rVV10 gives the (10-10) surface of ZrCoZn (P-62m) (11.7 Å film) a work function of 3.96 eV.
r²SCAN predicts that the (11-20) AuCrTe2 surface (R-3m) (d_slab = 5.9 Å) has a work function of 5.11 eV.
MACE-MPA-0 (machine-learned potential) predicts that an O_i[0] center in Ga6PAs2Sb3 (P3m1) (relative to the pure elements, supercell of 48 atoms) has a formation energy of -1.33 eV.
rVV10 gives a H_i[0] center in CdSn7O8 (Pmm2) (relative to the pure elements, supercell of 32 atoms) a formation energy of 0.09 eV.
HSE gives a Br_F center (3-fold site) in Na2CrF4 (P2_1/c) (1/16 substitution) a lattice constant a of 3.454 Å, a lattice constant b of 9.915 Å, a lattice constant c of 5.833 Å, a mean distance from the doped site to its nearest neighbour of 2.511 Å and a change in volume per atom of 8.487 %.
HSE gives a N_O center in KScO2 (P6_3/mmc) (1/16 substitution) a computed widest gap near the Fermi level of 2.228 eV, a computed gap between filled and empty levels of 2.103 eV, a net spin moment of the cell of 1 μB and a largest spin moment on one atom of 0.682 μB.
mTASK gives the (010) SrAuSbTe3 surface (P2_1/m) (d_slab = 8.8 Å) an ionization potential of 4.51 eV.
r²SCAN+SOC predicts that the (101) surface of IrCu (P4/nmm) (10.1 Å film) has a density of states within about 0.2 eV of the Fermi level of 0.894 states/eV per atom.
GGA-PBEsol predicts that a W_Ge center in GeCu2O4 (Fddd) (1/4 substitution) has a net spin moment of the cell of 0.002 μB and a largest spin moment on one atom of 0.456 μB.
HSE predicts that Cl substituting for Te in Sc7Te (Cmcm) (1 in 4) has a density of states within about 0.4 eV of the Fermi level of 0.827 states/eV per atom.
HSE predicts that Lu2Te3 (R-3) has a computed widest gap near the Fermi level of 1.605 eV and a computed gap between filled and empty levels of 1.605 eV.
r²SCAN+SOC gives the (110) HfZrAuAg surface (P4mm) (d_slab = 9.8 Å) a density of states within about 0.2 eV of the Fermi level of 0.659 states/eV per atom.
r²SCAN predicts that InSnSb (P6_3mc) has a formation energy of 0.00 eV per atom.
GGA-PBEsol predicts that the (110) Sr2OsH6 surface (Fm-3m) (d_slab = 5.3 Å) has a computed smallest direct gap of 1.989 eV.
HSE gives the (11-20) surface of CoPdNi2 (P-6m2) (7.7 Å film) (remark: doubtful: the run may have ended in a false, metastable or unconverged electronic or spin state) a density of states within about 0.2 eV of the Fermi level of 0.233 states/eV per atom, a spin polarisation near the Fermi level of -4.28 % and a largest spin moment on one atom of 2.226 μB.
optB88-vdW predicts that ordered In0.25Ga0.75Se (Pm-3m) has a computed band gap of 0.00 eV.
r²SCAN gives a V_Ta[0] center in Ta2MoCo9 (P-3m1) (calculated in a cell of 36 atoms) a mean outward shift of the defect site's first shell of neighbours of -0.064 Å and a largest shift of a host atom of 0.069 Å.
HSE gives Li2Cd2In2Te5Se (P1) a computed band gap of 1.88 eV.
GGA-PBEsol gives a (111) film of DyAl3 (about 7 Å thick, with Sc for the outermost Dy) a work function of 4.22 eV.
rev-vdW-DF2 predicts that a Pd_Cu center (site 2 of 2) in La2Cu3Ga (Fmmm) (doped with 8.33% palladium) has a density of states within about 0.4 eV of the Fermi level of 0.811 states/eV per atom.
r²SCAN predicts that the (11-20) YRh2PdGa4 surface (R-3m) (d_slab = 6.3 Å) has a mean distance to the nearest neighbour of 2.549 Å, a distance between the film's outermost nuclei of 4.580 Å and a shortest distance between two atoms of 2.456 Å.
HSEsol gives the (100) surface of Ag3Zn4Al4 (P-1) (4.7 Å film) a work function of 4.33 eV.
HISS gives the (100) surface of AuCu2In4 (C2/m) (10.7 Å film) (remark: doubtful) a density of states within about 0.2 eV of the Fermi level of 0.359 states/eV per atom.
LDA predicts that a sheet of Ga4Se3S (Pmc21) (2 layers) (remark: doubtful) has an ionization potential of 5.90 eV.
PET-OMat-S (machine-learned potential) gives a Hg_Tl center (12-fold site) in AgTl3Te2 (P2_1/c) (1/12 substitution) a substitution energy of 0.71 eV.
SOGGA predicts that As substituting for In in InSb (P3m1) (1 in 18) has a substitution energy of 1.20 eV.
MACE-MPA-0 (machine-learned potential) predicts that a Zn_Ni[0] center in NiZnGa (P4_2/mmc) (relative to the pure elements, supercell of 24 atoms) has a formation energy of 1.39 eV.
TPSS gives the (11-20) NaLiBe2As2 surface (P-3m1) (d_slab = 9.5 Å) a computed smallest direct gap of 1.336 eV.
GGA-PBEsol gives Y4TaN5 (I4) an elastic constant C33 of 269.7 GPa, an elastic constant C44 of 122.8 GPa, a Poisson's ratio (Hill average) of 0.193, a longitudinal speed of sound in a polycrystal of 6.786 km/s, a transverse speed of sound in a polycrystal of 4.184 km/s and an elastic Debye temperature of 579.5 K.
PET-OMat-S (machine-learned potential) predicts that a neutral Ga vacancy (5-fold site) in Sr2Au4Ga3Al (P-4m2) (30-atom cell, from the pure elements) has a formation energy of 0.85 eV.
vdW-DF2 predicts that a Re_Ta center in wolframite-type gallium tantalate (1/4 substitution) has a net spin moment of the cell of 2 μB and a largest spin moment on one atom of 1.318 μB.
PET-MAD-S 1.6 (machine-learned potential) gives Ta4VMo (P4/mmm) a formation energy of -0.10 eV per atom.